DFT results

We ran r2SCAN+rVV10 on an unsupported 5-cation-layer (110) slab cleaved from ferroelectric o-ZrO2 (Pca21) (polar axis c, bare) (remark: the same calculation in HSE06 missed its lab check; the k-mesh can miss a band edge) and found that its ionisation energy (from the bulk band edge, face with the higher vacuum level) is 6.23 eV and its ionisation energy (from the bulk band edge, face with the lower vacuum level) is 6.11 eV.
When an unsupported 8-cation-layer (101) slab cleaved from ferroelectric o-HfO2 (Pca21) (polar axis c, at +3% biaxial strain, with 1 × (OH⁻ added on the positive face and H⁺ added on the negative face) per 39 Å² cell) is calculated with r2SCAN+rVV10 (remark: the same calculation in HSE06 missed its lab check; sensitive to the arrangement of H; the k-mesh can miss a band edge), the ionisation energy (from the bulk band edge, polarization's positive face) is 7.62 eV and the ionisation energy (from the bulk band edge, polarization's negative face) is 5.86 eV.
We ran r2SCAN+rVV10 on an m-Hf0.5Zr0.5O2 (-101) slab in vacuum (P21/c, 8 cation layers) (Hf and Zr in alternate planes, with 1 HF taken up on each face per 35 Å² cell) (remark: the same calculation in HSE06 missed its lab check; sensitive to the arrangement of H; the k-mesh can miss a band edge) and found that its ionisation energy (from the bulk band edge, mean of both faces) is 7.62 eV.